* Ni2Fe3 in C2/m, #12, -1.5% uniaxial strain along [001]: GGA-PBEsol total magnetic moment per atom 1.73 μB/atom; vs expt.: unstrained Fe0.6Ni0.4 (alloy, Fm-3m): saturation moment per atom = 1.82 μB
* full-Heusler AlCo2Cr, +2.4% biaxial strain in the (001) plane: GGA-PBE total magnetic moment per atom 0.75 μB/atom; vs expt.: unstrained AlCo2Cr (L2_1, Fm-3m): saturation moment per atom = 0.375 μB (polycrystal, annealed 1200 K, 24 h)
* MoVSe3Te in P3m1, #156, on the lattice of WMoSe3Te: GGA-PBE total magnetic moment per atom 0.14 μB/atom
* Cr2OSCl2 in Pmm2, #25, on the lattice of Cr2OSBr2: SCAN total magnetic moment per atom 1.00 μB/atom
* FeKSe2 in C2/c, #15, +1.5% biaxial strain in the (001) plane, other dimensions held: DFT-LDA total magnetic moment per atom 0.00 μB/atom
* CoMnSc in Amm2, #38, +2% biaxial strain in the (100) plane, other dimensions held: r2SCAN+rVV10 total magnetic moment per atom 1.12 μB/atom
* Ge2V2Te5 in P-3m1, P-3m1 order with 29% unlike pairs: HSEsol total magnetic moment per atom 0.45 μB/atom
* fluorite PrO2 in Fm-3m, at 8 GPa: GGA-PBEsol total magnetic moment per atom 0.33 μB/atom